Computed values

Cs2Li4ReO6 [P-3m1], on the lattice of Cs2Li4UO6
functional: HSE06
net spin moment: 0.08 μB per atom

Co2Ga2Sn [P-3m1, no. 164]
functional: PBEsol
computed E_gap: 0.00 eV